Calculated properties

We ran GGA-PBEsol on thortveitite (Sc2Si2O7) (space group C2/m) (at 7.5 GPa) and found that its calculated band gap is 4.57 eV.

We ran vdW-DF2 on YAlGeO5 (space group Pbam) (+4.5% biaxial strain in the (010) plane) and found that its calculated band gap is 3.75 eV.

We ran GW (G₀W₀@r2SCAN) on ZrSnPt2Se8 (space group P1) (+1% biaxial strain in the (001) plane) and found that its calculated band gap is 1.21 eV.

When Pt4NiCu5 (space group P4/mmm) is calculated with TM, the calculated band gap is 0.00 eV.

We ran r2SCAN+rVV10 on W4Cr9 (space group R-3m) and found that its calculated band gap is 0.00 eV.

We ran DD-PBE0 on NaCdF3 (space group R3c) (-2% uniaxial strain along [11-20]) and found that its calculated band gap is 8.33 eV.

We ran SCAN+rVV10 on Hf2InTe4 (space group P2/m) and found that its calculated band gap is 0.00 eV.

When SeS (space group P1) (at 1.5 GPa) is calculated with HSE06+D3, the calculated band gap is 2.21 eV.

We ran HSE on BaCaTi2O6 (space group Pmm2) (-2.4% biaxial strain in the (100) plane) and found that its calculated band gap is 3.52 eV.

We ran HSE on Pd2SeS3 (space group P2_1) (-2.4% biaxial strain in the (001) plane, other dimensions held) and found that its calculated band gap is 0.93 eV.

When Y5P4Sb (space group R-3m) (-1.5% biaxial strain in the (10-10) plane) is calculated with GGA-PBEsol, the calculated band gap is 0.00 eV.

When La6HfSc2 (space group C2/m) is calculated with r²SCAN, the calculated band gap is 0.00 eV.

We ran vdW-DF on Cr3WB4 (space group Pc) and found that its calculated band gap is 0.00 eV.

When RbAlSbH (space group P6_3mc) is calculated with HSEsol, the calculated band gap is 2.26 eV.

We ran r²SCAN on Ta4C5 (space group I4/m) and found that its calculated band gap is 0.00 eV.

When Ni6Pd2Sn3Sb (space group Pmm2) is calculated with HSE, the calculated band gap is 0.00 eV.